First-principles data

Q: What does PBEsol on r2SCAN geometries give for one impact of a neutral 25 eV He atom on bare W(100) surface (normal incidence, impact line 0.93 Å from a top W atom and 1.44 Å from another W atom 1.5 Å below the top, slab at 0 K) (remark: not checked against measurements; one trajectory, not a mean)?
A: The lasting energy change of the relaxed slab holding the He and whatever left it, at rest, relative to the untouched slab and the free projectile is 5.88 eV.

Q: What does HSE06 ΔSCF on r2SCAN+rVV10 geometries give for a Ru atom (bonded to 2 O of the surface) of the adsorbed product of the step O-H* + O-Ru(C5H5)* → (O)2Ru* + CpH (earlier: RuCp2 binds at O-H and loses Cp as CpH) on non-crystalline SiO₂ carrying 4.1 OH per nm² of surface (0.69 nm⁻² coverage) (remark: its lab check passed, but had no case like this; one small patch, and a learned potential made the glass; the surface is metastable, as it has a lower form; its calibration, in a metal, may not carry over; the product may have lower forms; less sure, as electrons probably drifted into a level that the hole pulls down; about the mean of a spin-split line; functionals disagree widely; less sure for a transition metal in a compound)?
A: The Ru 3d5/2 binding energy (referenced to the vacuum level of the adsorbate-free surface, calibrated to one measured line) is 289.69 eV.

Q: What does RPBE on rescaled r2SCAN geometries give for interstitial N paired with Ir substituting for Cu in copper (space group Fm3̄m) (separated by 1.95 Å, 4 host atoms adjacent to both, 5 Cu around N, 108-site supercell) (remark: not checked against measurements; may not be converged with the k-mesh)?
A: The binding energy (positive for attraction) is 0.054 eV.

Q: What does r2SCAN+rVV10//rev-vdW-DF2 give for the reaction ScI2* + H* → ScI* + HI* on Sc/Si-terminated ScSi(010) (axes c < a < b) (remark: the same calculation in rev-vdW-DF2 missed its lab check; close to its periodic image, so may depend on the cell's size; a lower minimum lies just before the saddle; no saddle, and the path may rise further; the top lies below the separated reactants or products)?
A: The ΔE_max of the proposed path vs. separately adsorbed reactants is 2.68 eV.

Q: What does r²SCAN give for an O atom (bonded to 1 In, 1 Ga and 2 Zn; 2.54 Å from the defect) at an O vacancy holding one H (charge -1; as H on metal; the missing O was bonded to 1 In, 1 Ga and 1 Zn; nearest metals Ga at 1.5 Å, Zn at 1.9 Å, In at 2.0 Å, Zn at 3.4 Å and Zn at 3.7 Å) in amorphous 2:1:2 indium-gallium-zinc oxide (remark: such values missed their lab check; a learned potential made the glass; it may ionize in a larger cell; metals trap two of the electrons, and in HSE06 such forms are almost never as stable as charge +1)?
A: The ¹⁷O C_Q is 3.19 MHz and the EFG asymmetry parameter η is 0.69.

Q: What does HSE06 on r2SCAN geometries give for an O vacancy holding one H (charge 0; as H on metal; the missing O was bonded to 1 In, 2 Ga and 1 Zn; nearest metals Ga at 1.9 Å, Zn at 2.1 Å, Ga at 2.5 Å, In at 2.7 Å and Ga at 3.3 Å) in amorphous 2:3:1 indium-gallium-zinc oxide (remark: not checked against measurements; a learned potential made the glass; it may ionize in a larger cell; this form is never the stable one in HSE06)?
A: The standard deviation of the full EPR spectrum due to In, Ga and H hyperfine splittings is 78.6 mT, the square root of the second central moment of the full EPR spectrum due to In, Ga and H hyperfine interactions without the nucleus contributing most is 45.7 mT and the PR_spin (fraction of cell, ≈170 atoms) is 0.045.

Task: estimate the r²SCAN result for S on Ge's site next to interstitial H in diamond-cubic Ge (space group Fd-3m) (at the measured lattice, charge +1, C3v symmetry, local vibrational mode: the highest of 3, mainly a stretch of Ge-H) (remark: the cell may be too small).
Answer: ν_harm 2127 cm^-1, ω_harm (64-site cell, 1 k-point) 2112 cm^-1 and harmonic wavenumber with deuterium substituted for the hydrogen atom of the defect 1514 cm^-1

Q: What does RPBE on r2SCAN geometries give for Zn on W's site in amorphous W4N (mean over sites) (remark: not checked against measurements; a learned potential made the glass)?
A: The ΔE_sub, reference: bulk Zn, bulk W is 0.55 eV.

Q: What does r2SCAN on HSE06 geometries give for the Mn-F pair (Mn(Ga)–Fᵢ) in gallium nitride (q = 0, S = 3/2, approximate Cs symmetry)?
A: The summed spin population Σρ(F) is 0.01 electrons, the summed spin population Σρ(Ga) is 0.09 electrons, the summed spin population Σρ(Mn) is 3.02 electrons and the summed spin population Σρ(N) is -0.12 electrons.

Q: What does r2SCAN+rVV10//rev-vdW-DF2 give for SiH₂I₂* → SiHI₂* + H* on Ni/Si-terminated NiSi(111) with 1.9 EtCp/nm² preadsorbed (surface cell area 1.54 nm²) (remark: not checked against measurements)?
A: The ΔE_rxn (species adsorbed separately) is -1.14 eV.

Task: estimate the r2SCAN+rVV10 with HSE06 band edges result for Rh substituting for Mg (Rh(Mg)) in Mg₃CdTe₄ (space group P4̄3m) (atomically ordered alloy) (remark: a charge may not be stable).
Answer: maximum stable charge state 2 e

Q: What does r2SCAN+rVV10 give for one Ar atom in amorphous TiSi2O6 (at one cell's lowest site, centred 3.07 Å from the nearest atom of the undisturbed glass, closest contact Ar to O 3.14 Å, at rest) (remark: a learned potential made the glass)?
A: The harmonic vibrational frequency of the guest's highest mode with the glass atoms frozen is 90 cm^-1, the 2nd highest harmonic vibrational wavenumber of the guest in the rigid glass is 60 cm^-1 and the 3rd highest harmonic vibrational wavenumber of the guest in the rigid glass is 50 cm^-1.

Task: estimate the CCSD(T)//ωB97X-D3(BJ) result for Ta(CH₃)₃ClF + HF → Ta(CH₃)₃F₂ + HCl (gas-phase protonolysis) (remark: the same calculation in ωB97M-V missed its lab check on transition metals' reaction enthalpies).
Answer: enthalpy change of the reaction at 298 K -30.1 kJ mol⁻¹

Task: estimate the HISS result for an As vacancy complexed with 2 H near the Al₂O₃/As-terminated In₀.₅Ga₀.₅As(001) heterointerface (d = 1.1 Å into In₀.₅Ga₀.₅As, interface 1: upper As-term. In₀.₅Ga₀.₅As(001)/Al₂O₃) (remark: one site in one model; one charge is only metastable; the passivant doesn't stay bonded at the defect; its depth differs with its charge; the same calculation in HSE06 missed its lab check).
Answer: +5/+3 trap level above the In₀.₅Ga₀.₅As valence band edge -0.28 eV, +4/+3 trap level above the In₀.₅Ga₀.₅As valence band edge -0.86 eV, +3/+1 trap level above the In₀.₅Ga₀.₅As valence band edge -0.37 eV and +2/+1 trap level above the In₀.₅Ga₀.₅As valence band edge -1.28 eV

Q: What does transition-state theory on r2SCAN+rVV10 give for the reaction Al(CH3)3(g) → Al(CH3)2* + CH3* (dissociative adsorption; Al(CH3)2 goes to the In rest atom and CH3 to the In adatom) at an adatom and the nearest rest atom (bare In and bare In) on clean InN(0001)-(2×2) with In adatoms (1.30 nm² surface cell) (remark: this method missed its lab check on barriers)?
A: The log10 of the rate coefficient in s⁻¹ for crossing the barrier out of the adsorbed state at 400 °C is 11.4, the log10 of the rate coefficient in s⁻¹ for crossing the barrier out of the adsorbed state at 550 °C is 11.8 and the log10 of the rate coefficient in s⁻¹ for crossing the barrier out of the adsorbed state at 700 °C is 12.1.

Q: What does HSE06-D3(BJ)//r2SCAN+rVV10 give for the reaction Zr* + F* + Hacnac(g) → Zr(acnac)* + HF(g) (acnac = 4-iminopent-2-en-2-olate) at a top Zr atom (originally bonded to 6 F; already out on the surface, 6.4 Å from its lattice site) on surface-fluorinated monoclinic ZrO₂(1̄11) (F coverage: 18.0 atoms/nm²) (on a reconstructed surface, cell area 1.33 nm²) (remark: not checked against measurements; includes a rearrangement of the surface; the surface has many rebuilt forms, and lower ones may exist; the surface is metastable, as it has a lower form)?
A: The ligand-uptake reaction energy is -1.01 eV.